Calculations on orthorhombic Al1 Ba3 Ge1 Sn2 in Imm2, #44 with hybrid DFT (HSE06) (remark: without LO-TO splitting) yield a highest zone-center phonon of 327 cm⁻¹.
Calculations on tetragonal Ni3 Pt1 Y4 in P4/mmm, #123 with DFT (r2SCAN) yield a volume of 19.7 Å³ per atom.
Calculations on triclinic N in P-1, #2 with vdW-DF-cx yield an electron effective mass of 1.44 electron masses.
Calculations on monoclinic Na1 O2 V1 in P2/c, #13 with DFT-PBEsol yield a formation energy of -2.07 eV per atom.
Calculations on rhombohedral F6 Sr1 V1 in R-3m, #166 with SevenNet-l3i5 (machine-learned potential) yield a lowest optical phonon at the zone centre (negative if imaginary) of 22.40 cm⁻¹.
With SevenNet-0 (machine-learned potential), we obtain for trigonal Li2 Pt1 Y3 in P-3m1, #164 a bulk modulus of 52 GPa.
With PET-OMat-S+D3(BJ) (machine-learned potential), we obtain for 3R-MoSe2 (uniaxial strain ε = +1% along [0001]) an energy relative to the unstrained cell of 0.289 meV/atom and a uniaxial stress, positive in tension of 0.462 GPa.
With DFT (LDA), we obtain for tetragonal Br2 F4 K2 Zr1 in I4/mmm, #139 (remark: without LO-TO splitting) a highest zone-center phonon of 576 cm⁻¹.
With DFT-PBEsol, we obtain for orthorhombic Cu3 Pd3 Sn2 in Pmmm, #47 (constrained to the Ni3Cu3Sn2 lattice) a density of states within about 0.2 eV of the Fermi level of 0.367 states/eV per atom, a shear modulus (Hill average) of 71.67 GPa, a Young's modulus (Hill average) of 198.7 GPa, a Poisson's ratio (Hill average) of 0.386, a longitudinal speed of sound in a polycrystal of 5.691 km/s and a transverse speed of sound in a polycrystal of 2.453 km/s.
Calculations on orthorhombic Ca2 Si1 Te4 in Imma, #74 (ordered, space group Imma, 46% unlike pairs) with DFT (LDA) yield a theoretical band gap of 0.00 eV.
Calculations on trigonal Pb4 S3 Te3 Zn2 in P3m1, #156 (under an applied pressure of 3 GPa) with DFT (r2SCAN) yield an electron effective mass of 0.74 electron masses.
With GAM, we obtain for monoclinic Ge2 H4 O2 S1 Se1 in Pc, #7 (under an applied pressure of 3 GPa) an electron effective mass of 0.68 electron masses.
Calculations on triclinic C14H6Br2O2 in P-1, #2 (under an applied pressure of 8 GPa) with rVV10 (remark: doubtful) yield an electron effective mass of 1.53 electron masses.
Calculations on tetragonal Co2 Fe6 Ni1 Pt1 in P4mm, #99 with DFT-PBEsol yield a density of states within about 0.2 eV of the Fermi level of 0.830 states/eV per atom, a spin polarisation near the Fermi level of -44.66 % and a largest spin moment on one atom of 2.910 μB.
Calculations on tetragonal Al5 Co1 Ir4 in P4/mmm, #123 with DFT (r2SCAN) yield a magnetic moment of 0.06 μB per atom.
Calculations on monoclinic C2H4N4 in Cc, #9 with DFT (LDA) (remark: doubtful: it includes the strain energy of another functional's geometry) yield a formation energy of -0.15 eV per atom.
With MACE-MPA-0+D3(BJ) (machine-learned potential), we obtain for trigonal Br2 Cl1 K3 in P-3m1, #164 a formation energy of -2.08 eV per atom.
Calculations on tetragonal Al5 Cu1 Rh4 in P4/mmm, #123 (under biaxial strain of +1.2% in the (001) plane) with BLYP yield a volume of 14.2 Å³ per atom.
Calculations on rhombohedral Ba1 F6 Os1 in R-3, #148 with HISS yield a theoretical band gap of 3.35 eV.
Calculations on monoclinic Cs2 I6 Rb1 Tl3 in C2/m, #12 (under biaxial strain of -1.2% in the (001) plane) with DFT-PBEsol yield an energy relative to the unstrained cell of 0.514 meV/atom and a mean in-plane stress, positive in tension of -0.145 GPa.
With hybrid DFT (HSE06), we obtain for orthorhombic Ca2 Cd1 Se4 Zn1 in Pmm2, #25 (remark: doubtful: it includes the strain energy of another functional's geometry) an energy relative to the I-42m order of 5.102 meV/atom.
Calculations on hexagonal Ca1 Cu6 La1 Y1 in P6/mmm, #191 with hybrid DFT (HSE06) yield a theoretical band gap of 0.00 eV.
Calculations on La2RhPdB2N2 in P-4m2 with DFT (r2SCAN) yield a bulk modulus of 163 GPa.
With DFT (LDA), we obtain for cubic Co1 Hf2 Mg1 in F-43m, #216 a density of states within about 0.2 eV of the Fermi level of 1.474 states/eV per atom, a mean Fermi velocity of 1.501 10⁵ m/s, a largest spin moment on one atom of 0.000 μB and a spin polarisation near the Fermi level of 19.20 %.
Calculations on Nb7Ni6 mu phase (uniaxial strain ε = -2% along [1-100]) with DFT (r2SCAN) yield a volume of 14.2 Å³ per atom.
Calculations on tetragonal Fe1 Ga1 Ni2 in P4/mmm, #123 (under an applied pressure of 2.5 GPa) with DFT-PBEsol yield a density of states within about 0.2 eV of the Fermi level of 0.900 states/eV per atom, a mean Fermi velocity of 1.961 10⁵ m/s, a spin polarisation near the Fermi level of -76.28 %, a largest spin moment on one atom of 2.374 μB, a magnetocrystalline anisotropy (positive for an easy axis) of 0.078 meV/atom and a magnetocrystalline anisotropy per volume (positive for an easy axis) of 1.115 MJ/m³.
With DFT-PBEsol, we obtain for Fe4CoNi2 in Fmm2 a lattice constant a of 2.839 Å, a lattice constant b of 3.920 Å, a lattice constant c of 27.36 Å, a density of 8.720 g/cm³, a mean distance to the nearest neighbour of 2.402 Å and a shortest distance from Co to its first shell of neighbours of 2.419 Å.
Calculations on rhombohedral Au1 Pt3 Sn8 in R-3, #148 with DFT-PBEsol yield a formation energy of -0.34 eV per atom.
With DFT-PBEsol, we obtain for rhombohedral C3 Ge5 Si7 Sn1 in R3m, #160 a volume of 17.6 Å³ per atom.
With DFT-PBEsol, we obtain for Co2PtAl3 in Cmmm a density of states within about 0.2 eV of the Fermi level of 0.390 states/eV per atom, a shear modulus (Hill average) of 100.1 GPa, a Young's modulus (Hill average) of 256.6 GPa, a Poisson's ratio (Hill average) of 0.282, a longitudinal speed of sound in a polycrystal of 6.105 km/s and a transverse speed of sound in a polycrystal of 3.366 km/s.
Calculations on CdPt4PdSb in P4/mmm with DFT-PBEsol yield a volume of 17.0 Å³ per atom.
Calculations on rhombohedral Sn1 U1 in R-3m, #166 (uniaxial ε_[0001] = +2.4%, ε⊥ = 0) with WC yield a density of states within about 0.2 eV of the Fermi level of 2.193 states/eV per atom, a spin polarisation near the Fermi level of 54.99 % and a largest spin moment on one atom of 1.770 μB.